Simulation summary

crystal	symmetry	case	theory	mean nearest-neighbour distance [angstrom]	separation of the film's two opposite outermost atomic planes [angstrom]	minimum distance between any two atoms [angstrom]
1T-NiTe2	P-3m1	(11-20) surface, 7.7 Å film	PBE	2.503	6.014	2.489
baddeleyite-type NbNO	-	(001) face, 10.2 Å thick layer	PBEsol	1.947	9.831	1.892